[transition-state theory on RPBE//r²SCAN+rVV10] H/Si(001)-(2×1), H-covered everywhere but the reaction site, reaction GeH3SiH3(g) → GeH3* + SiH3* (dissociative adsorption) at neighbouring atoms of two dimers in one row (bare Si and bare Si), 2.36 nm² supercell (remark: r2SCAN+rVV10 missed its lab check on barriers): base-10 logarithm of the per-site rate (s⁻¹, per free site) of barrier crossing from the gas at 1 Torr and 400 °C = -2.7, base-10 logarithm of the per-site rate (s⁻¹, per free site) of barrier crossing from the gas at 1 Torr and 600 °C = -1.8, base-10 logarithm of the per-site rate (s⁻¹, per free site) of barrier crossing from the gas at 1 Torr and 800 °C = -1.2, base-10 logarithm of the per-site rate (s⁻¹, per free site) of barrier crossing from the gas at 1 Torr and 1000 °C = -0.7
[transition-state theory on HSE06-D3(BJ)//r²SCAN+rVV10 with a CCSD(T) cluster correction] α-cristobalite SiO2(101) slab with 4.9 single Si–OH groups per square nanometer of surface, reaction O-SiH3* + Me2NNH2 → O-SiH2(NHNMe2)* + H2 (co-reactant's ligand exchange; following O-H* + SiH3(NiPr2) → O-SiH3* + HNiPr2; the grafted Si is bonded to one O of the surface), cell area 1.63 nm² (remark: r2SCAN+rVV10 missed its lab check on barriers): log10 reaction rate (s⁻¹ per free site, from the gas, 1 Torr, 100 °C) = -11.0, log10 reaction rate (s⁻¹ per free site, from the gas, 1 Torr, 200 °C) = -8.9, log10 reaction rate (s⁻¹ per free site, from the gas, 1 Torr, 300 °C) = -7.5, log10 reaction rate (s⁻¹ per free site, from the gas, 1 Torr, 400 °C) = -6.5, log10 of the rate constant (s⁻¹) for reaction from the adsorbed state at 100 °C = -10.4, log10 of the rate constant (s⁻¹) for reaction from the adsorbed state at 200 °C = -5.8
[transition-state theory on RPBE//r²SCAN+rVV10] 2×2 adatom structure of clean Ge(111), reaction H2O(g) → OH* + H* (dissociative adsorption; OH goes to the Ge adatom and H to the Ge rest atom) at an adatom and the nearest rest atom (bare Ge and bare Ge), 1.66 nm² supercell (remark: r2SCAN+rVV10 missed its lab check on barriers): base-10 logarithm of the per-site rate (s⁻¹, per free site) of barrier crossing from the gas at 1 Torr and 300 °C = -4.2, base-10 logarithm of the per-site rate (s⁻¹, per free site) of barrier crossing from the gas at 1 Torr and 400 °C = -3.2, base-10 logarithm of the per-site rate (s⁻¹, per free site) of barrier crossing from the gas at 1 Torr and 500 °C = -2.5
[transition-state theory on HSE06-D3(BJ)//r²SCAN+rVV10] non-crystalline Si3N4 with areal densities of 4.3 fluorine atoms/nm² and 4.3 NH groups/nm², etch step (*N)3SiF + CH3F(g) → (*N)2SiF2 + *N(CH3) (CH3F breaking the Si-N back bond), attack on the 1.80 Å bond of the Si with pre-reaction bonds to F (1.58 Å) and N (1.73, 1.77, 1.80 Å), in a cell of 1.16 nm² (remark: r2SCAN+rVV10 missed its lab check on barriers; a lower path may exist; a structure isn't fully relaxed; its edge-sharing tetrahedra may be unusually reactive; one patch of a glass that a learned potential made; one site of one small amorphous model; the surface is metastable, as it has a lower form; this method's largest rise lies between other states): log10 reaction rate (s⁻¹ per free site, from gas, 1 Torr, 25 °C) = -32.1, log10 reaction rate (s⁻¹ per free site, from gas, 1 Torr, 250 °C) = -17.0, log10 reaction rate (s⁻¹ per free site, from gas, 1 Torr, 600 °C) = -8.8, log10 of the rate constant in s⁻¹ for reaction from the adsorbed state at 25 °C = -28.0, log10 of the rate constant in s⁻¹ for reaction from the adsorbed state at 250 °C = -10.5, log10 of the rate constant in s⁻¹ for reaction from the adsorbed state at 600 °C = -1.3